Simulation summary

Within HSE06, rhombohedral SrLaBiZrO₆ [R3] is found to have a strong optical absorption onset E_onset at 10 μm⁻¹ of 5.146 eV, a reflectivity R(λ = 589 nm) of 11.69 %, a 589 nm refractive index of 2.039, an extinction coefficient k at 589 nm of 0.000, a 193 nm refractive index of 2.714 and an extinction coefficient k at 193 nm of 0.628. HfTi3MoC5 [R3m] was studied in vdW-DF-C09, where its electronic density of states near the Fermi level (within about 0.2 eV) equals 0.270 states/eV per atom. Within PBEsol, Ni3Fe [Pmmn] is found to have a cell length a of 3.997 Å, a b-axis length of 4.939 Å, a lattice parameter c of 4.288 Å, a crystal density of 9.099 g/cc, an average distance from each atom to its closest neighbor of 2.450 Å and a shortest Ni–neighbor distance in the first coordination shell of 2.447 Å. orthorhombic zirconium titanium silicide (ZrTiSi₃) [Cmmm] was studied in PBEsol, where its formation energy from the elements equals -0.43 eV/atom. Within r2SCAN, orthorhombic Gd-Pt-Hg-Ga compound Gd₄PtHg₂Ga [Pmmm] (under uniaxial strain of -2.25% in the [010] direction) is found to have a lowest optical phonon frequency at Γ (imaginary shown as negative) of 11.98 cm-1. Within PBEsol, Ca2PtAu [Amm2] (+1.2% uniaxial strain along [100]) (remark: without LO-TO splitting) is found to have an ω_max(Γ) of 209 cm-1. tetragonal Cr-Fe-Pt-Ni compound Cr₂Fe₂PtNi₃ [I4mm] was studied in r2SCAN (remark: doubtful: it relaxed to a cell whose proportions differ from the given one's by over 8%), where its electronic density of states near the Fermi level (within about 0.2 eV) equals 0.805 states/eV per atom, its spin polarization near the Fermi level equals -1.77 %, its VRH shear modulus G equals 88.78 GPa, its Young's modulus (Voigt–Reuss–Hill average) equals 228.6 GPa, its C11 equals 238.7 GPa and its C12 equals 124.5 GPa. orthorhombic Fe-Co-Ni compound Fe₂Co₂Ni₃ [Cmmm] was studied in r2SCAN, where its electronic density of states near the Fermi level (within about 0.2 eV) equals 0.499 states/eV per atom, its spin polarization near the Fermi level equals -41.57 % and its highest spin magnetic moment among all atomic sites equals 2.972 Bohr magnetons. Within r2SCAN, orthorhombic Mn-Fe-Pd-Ni compound Mn₃Fe₃PdNi [Cmcm] (at p = 4.5 GPa) is found to have an electronic density of states near the Fermi level (within about 0.4 eV) of 0.674 states/eV per atom, a spin polarization near the Fermi level of -59.29 % and a highest spin magnetic moment among all atomic sites of 3.541 Bohr magnetons. Within PET-MAD-S 1.6+D3(BJ) (machine-learned potential), monoclinic Al₂Ga₂SSe₅ [Cm] (remark: without LO-TO splitting) is found to have an ω_max(Γ) of 410 cm-1. monoclinic MoO₂ (molybdenum dioxide) [C2/m] was studied in r2SCAN, where its formation energy from the elements equals -1.99 eV/atom. As measured, MoO2 (monoclinic, P21/c) has a formation enthalpy of -589 kJ/mol. Within optB86b-vdW, cubic Ni-Al compound Ni₇Al [Fm-3m] is found to have a V/N of 10.8 Å³ per atom. Within r2SCAN, monoclinic Co₂P₂O₇ (cobalt pyrophosphate) [P2₁/c] is found to have a magnetization M of 0.55 μB/atom. hexagonal yttrium platinum boride (YPt₃B₂) [P6/mmm] was studied in MACE-MPA-0 (machine-learned potential), where its V/N equals 14.3 Å³ per atom. Within r2SCAN, orthorhombic PbCu₃Te₂Se₂ [Fmm2] is found to have an electronic density of states near the Fermi level (within about 0.2 eV) of 0.501 states/eV per atom. Within LDA+U, triclinic C₂₀H₈Cl₂Mn₂O₈S₂ [P-1] is found to have a calculated smallest valence-to-conduction band gap at the same k-point of 2.059 eV. rhombohedral Mg₂Hg₂SSe₃ [R3m] (under uniaxial strain of -1.5% in the [1-100] direction) was studied in LDA (remark: doubtful: the gap is so narrow that the bands may be crossed or inverted), where its calculated smallest valence-to-conduction band gap at the same k-point equals 0.043 eV. Within rSCAN, tetragonal MnBiNO [P4/nmm] (at p = 12 GPa) is found to have a magnetization M of 0.79 μB/atom. Within LDA, trigonal Ir-Co-Ni compound Ir₂Co₇Ni [P3m1] (at p = 5 GPa) is found to have a magnetization M of 1.10 μB/atom. Within r²SCAN+rVV10, tetragonal Mg-Zr-Co-Rh compound MgZrCoRh [P-42m] is found to have a calculated energy band gap of 0.00 eV. AgGaO2 [Pna21] was studied in HSE06, where its calculated smallest valence-to-conduction band gap at the same k-point equals 1.927 eV and its median optical excitation energy equals 9.723 eV. Experiment gives it a band gap of 2.18 eV (β, cristobalite structure). Within PBEsol, cubic BaVS₃ (barium vanadium sulfide) [Pm-3m] (at p = 6 GPa) (remark: doubtful) is found to have a magnetization M of 0.06 μB/atom. Within r2SCAN, tetragonal Ta-Mo-Ru-Co compound TaMoRu₃Co₃ [P-4m2] (strained +0.75% in shear between [100] and [001]) is found to have an electronic density of states near the Fermi level (within about 0.2 eV) of 0.844 states/eV per atom, a strain-induced change in total energy of 0.441 meV/atom and a τ_shear of 1.435 GPa. Within PBEsol, trigonal BaRhO₆Br [P312] (remark: without LO-TO splitting) is found to have an ω_max(Γ) of 666 cm-1. Within PBEsol+DMFT, trigonal Hf₄VSSe₉ [P3m1] (same cell size and shape as Hf₄ZrSSe₉) is found to have a calculated energy band gap of 0.00 eV. ZrSnPtS6 [P3m1] was studied in PET-MAD-S 1.6+D3(BJ) (machine-learned potential), where its bulk modulus B equals 45 GPa. VWMn4 [P-3m1] was studied in MACE-MPA-0 (machine-learned potential), where its bulk modulus B equals 218 GPa. gray arsenic [R-3m] was studied in TM, where its electronic density of states near the Fermi level (within about 0.2 eV) equals 0.103 states/eV per atom. Within r2SCAN, rhombohedral Nb₅CN₄ [R-3m] (at p = 1.5 GPa) is found to have a V/N of 10.8 Å³ per atom. HfTa2Mn3 [I4/mmm] (I4/mmm order with 56% unlike pairs) was studied in PBEsol, where its crystal density equals 13.65 g/cc, its average distance from each atom to its closest neighbor equals 2.636 Å, its cell length a equals 4.324 Å and its lattice parameter c equals 18.36 Å. tetragonal Hf-V-Ru compound Hf₂VRu [P4/mmm] was studied in PBEsol (remark: not the ground state), where its V/N equals 16.8 Å³ per atom. orthorhombic calcium vanadium selenide (CaV₂Se₄) [Pnma] was studied in r2SCAN, where its formation energy from the elements equals -1.31 eV/atom.